PBEsol on HSE06 geometries run on aluminum nitride, complex of a zirconium dopant on an aluminum site and a nitrogen vacancy defect, charge 0, spin 1, about Cs symmetry, nucleus: Al with 3 N at 1.89 to 1.92 Å, 2.84 Å from the atom with the most spin (remark: the isotropic part lacks core polarization) finished: isotropic component of the aluminum-27 hyperfine interaction = 66.4 MHz, b(²⁷Al) = (A∥ − A_iso)/2 = 6.63 MHz
PBEsol on HSE06 geometries run on alpha-alumina, complex of a calcium dopant on an aluminum site and a germanium dopant on an aluminum site, charge +1, spin 1/2, about C1 symmetry, nucleus: Al with 6 O at 1.84 to 1.98 Å, 1.87 Å from the atom with the most spin (remark: the isotropic part lacks core polarization) finished: isotropic component of the aluminum-27 hyperfine interaction = -9.69 MHz, b(²⁷Al) = (A∥ − A_iso)/2 = 0.61 MHz